DFT results

- Si2CGe (Fmm2), (110) face, 6.5 Å thick film: DFT (r2SCAN) surface energy 1.3 J/m2